Calculated properties

compound	symmetry	theory	maximum phonon frequency at Γ (simulation cell) [cm^-1]	largest atomic spin magnetic moment [μB]	excess enthalpy over a mechanical mixture of R3̄c VCl₃ and R3̄c AlCl₃ [meV per atom]
AlVCl₆ (aluminum vanadium chloride)	R3̄	DFT-r2SCAN	338.9	1.842	1.815